Calculated properties

According to BEEF-vdW, a (10-10) slab of Zn2RuSi (about 10 Å thick (on the ordered crystal's own axes), with Fe for the outermost Ru) has a net spin moment of 0.13 μB per atom. According to DFT (PBEsol), rhombohedral AuNiPd2(10-10) surface in R-3m (5.6 Å film) has a surface energy γ of 1.71 J m-2. At the MS0 level, trigonal Pt2Ir(10-10) surface in P-3m1 (16.7 Å film) (remark: doubtful: it includes the strain energy of another functional's geometry) shows a surface energy γ of 2.29 J m-2. At the HSE06 hybrid DFT level, CuHgF5 in P-1 (remark: doubtful) shows a theoretical largest gap near EF of 2.198 eV. At the HSE06 hybrid DFT level, hexagonal GaV4GeC2(11-20) surface in P-6m2 (7.3 Å film) shows a DOS within ~0.2 eV of EF of 0.466 states/eV per atom. At the DFT (PBEsol) level, Ruddlesden-Popper ZrBa2O4 shows a theoretical Eg of 3.03 eV. At the r2SCAN meta-GGA level, KGeNO in Pca21 shows a theoretical Eg of 3.49 eV. At the PBEsol+D3(BJ) level, the (11-20) surface of CsPbBiCl6 in P312 (3.7 Å film) shows an EA of 3.62 eV. At the r2SCAN+D3(BJ)-ATM level, monoclinic ordered SrS0.8Se0.2 in C2/m shows a mean atomic volume of 27.8 Å3/atom. At the rMS-RPBEl level, tetragonal Ga4V2Ca(101) surface in I4/mmm (12.1 Å film) shows a theoretical Eg of 0.00 eV. At the rVV10 level, a sheet of Ga3TeSeS in Cm (2 layers) (remark: doubtful) shows an EA of 4.24 eV. At the r2SCAN meta-GGA level, a neutral Zn vacancy (site 2 of 3) in Ba2AgZn4Ge3 in P-4m2 (40-atom cell) shows a mean outward NN displacement Δr around the defect of 0.044 Å and a largest displacement of a host atom of 0.069 Å.